{"formula": "cotunnite-type BaH₂", "xc": "r2SCAN shifted to the HSE06 gap", "refractive index na at 589 nm": 2.00, "index of refraction for b-polarized light (589 nm)": 1.98, "n (E ∥ c, λ = 589 nm)": 2.02}
{"formula": "MnLi₅OF₅", "sg": "P-6m2", "xc": "r2SCAN+U shifted to the HSE06 gap", "n(E ⊥ c) at 589 nm": 1.52, "n (E ∥ c, λ = 589 nm)": 1.45}